First-principles data

According to r²SCAN+rVV10//rev-vdW-DF2, HCOOH* dissociation to COOH* + H* on C2H5/Ru(0001) with 4.9 C2H5 species/nm² (lateral cell area: 1.02 nm²) (remark: the same calculation in rev-vdW-DF2 missed its lab check on clean surfaces' barriers; the layer has a lower arrangement that the search missed; the search may have missed a lower arrangement of the layer; the barrier may be far too high, as the top wasn't joined to the reactant; no saddle, as the path falls straight to the products) has a barrier along the proposed path, relative to the adsorbed reactant of 0.16 eV and a proposed-path E_max relative to infinitely separated product adsorbates of 1.07 eV.